According to DFT-r2SCAN, Ba₅Pt₂ (C2/c) has a per-atom electron population of the occupied Ba(5p) states of 6.0, an occupied Ba 5p band center relative to the Fermi level of -14.35 eV, a per-atom electron population of the occupied Pt(5d) states of 9.5 and an occupied Pt 5d band center relative to the Fermi level of -2.85 eV.